First-principles data

## monoclinic InAl$_{2}$GaBAs$_{5}$ in Cm
r2SCAN+SOC results
energy of formation: -0.33 eV/atom

## WAl5 in R32
SOGGA results
energy of formation: -0.14 eV/atom

## BaMgAsBr in P4/nmm
TM results
energy of formation: -1.43 eV/atom

## ReNi5 in P-62m
vdW-DF-cx results
energy of formation: -0.02 eV/atom

## monoclinic SbAs$_{3}$S$_{2}$Se$_{4}$ in Cm
PET-OMat-S+D3(BJ) (machine-learned potential) results
energy of formation: -0.18 eV/atom

## FeIr2Mg3 in P4/mmm
DFT (r2SCAN) results
remark: not the ground state
energy of formation: -0.13 eV/atom

## tetragonal ScRuPtSn in I$\bar{4}$m2
DFT (PBEsol) results
energy of formation: -0.73 eV/atom

## monoclinic CuNiGe$_{3}$O$_{8}$ in Cm
SOGGA results
energy of formation: -1.34 eV/atom

## orthorhombic MoRuRhPt in Pmmm
DFT (LDA) results
remark: doubtful: it includes the strain energy of another functional's geometry
energy of formation: -0.18 eV/atom

## rhombohedral Hf$_{2}$SbS in R3m
OFR2 results
energy of formation: -0.94 eV/atom

## cubic Cu$_{2}$Ge in Fm$\bar{3}$m
DFT (r2SCAN) results
energy of formation: 0.16 eV/atom

## rhombohedral HfZr$_{3}$Ni$_{2}$Ga$_{6}$ in R3m
DFT (r2SCAN) results
energy of formation: -0.58 eV/atom

## rhombohedral SrTeSO$_{6}$ in R3
r2SCAN+D3(BJ) results
energy of formation: -1.50 eV/atom

## CsNbF6 in R-3m
DFT (PBEsol) results
energy of formation: -3.17 eV/atom

## cubic W$_{3}$Co in Pm$\bar{3}$n
MS1 results
energy of formation: 0.15 eV/atom

## tetragonal BaPbF$_{4}$ in P4/mmm
hybrid DFT (HSE06) results
remark: doubtful: it includes the strain energy of another functional's geometry
energy of formation: -3.24 eV/atom